Calculated properties

## Ge2S6Sr7 [Fmm2]
DFT-HSE06 results
theoretical bandgap: 2.30 eV

## ThAuIn [F-43m]
DFT-HSE06 results
theoretical minimum vertical gap between the valence and conduction bands: 0.34 eV
theoretical band gap including spin-orbit coupling: 0.28 eV

## Ba5Sc2Nb14O23F2 [I4/mmm]
DFT-r2SCAN results
volume: 13.8 Å^3/atom

## Cs2NdS4Sc(121) surface [P2/c]
r²SCAN+rVV10 results
remark: 4f levels left out
ionization potential (IP): 4.43 eV

## LaNiRu [Imma]
DFT-r2SCAN results
modulus of rigidity: 31 GPa
elastic modulus: 86 GPa

## Pd2SbAs2P [P2/c]
DFT-r2SCAN results
bulk modulus B: 82 GPa

## InLi2Te2 [P-3m1]
DFT-r2SCAN results
bulk modulus B: 32 GPa

## O12TaWY5(01-1) surface [P-1]
DFT-r2SCAN results
ionization potential (IP): 3.60 eV

## Pd5Sb3(30-1) surface [C2/c]
DFT-r2SCAN results
workfunction: 4.70 eV

## K2Pt7In2Sn6 [P-3m1]
r²SCAN+rVV10 results
theoretical bandgap: 0.00 eV

## GeSiS3 [P21/c]
G₀W₀@r²SCAN results
theoretical G₀W₀ quasiparticle band gap: 3.31 eV

## MgTaNbO6 [Cm]
r²SCAN0 results
volume: 11.2 Å^3/atom

## CaIn2SnN4 [Pmn21]
r²SCAN+rVV10 results
total magnetic moment per atom: 0.00 μB per atom

## NiCuZnGa [F-43m]
DFT-r2SCAN results
mass density: 8.76 g cm⁻³
ΔE vs. competing phases: 55 meV per atom
crystal binding energy relative to isolated atoms: 3.42 eV/atom
density of states at the Fermi level: 0.32 per eV per atom

## NaLa2Sb3SeI [C2/m]
r²SCAN+rVV10 results
mass density: 6.07 g cm⁻³
ΔE vs. competing phases: 50 meV per atom
crystal binding energy relative to isolated atoms: 4.14 eV/atom
density of states at the Fermi level: 0.10 per eV per atom

## CsCl-type GaIr(110) surface
DFT-r2SCAN results
surface energy γ: 1.16 J m-2